DFT results

Task: estimate the DFT (LDA) result for KV2Br5Cl (Cm) (remark: doubtful: it includes the strain energy of another functional's geometry).
Answer: mixing energy relative to KV2Cl6 and KV2Br6 in the P-31m structure -0.438 meV/atom